Q: What does PET-OMat-S (machine-learned potential) give for ordered SnPbSe1.5Te0.5 in Pmmm, #47?
A: The mean atomic volume is 30.3 Å3/atom.

Q: What does DFT-PBE give for NbWMo2 in Pm (+3% biaxial strain in the (001) plane, other dimensions held)?
A: The density of states within about 0.2 eV of the Fermi energy is 0.455 states/eV per atom, the energy relative to the unstrained structure is 45.53 meV/atom and the mean biaxial stress (tension positive) is 14.40 GPa.